Computed values

With r2SCAN, we obtain for claudetite (As2O3) in P21/c an electronic permittivity by r2SCAN of 3.78.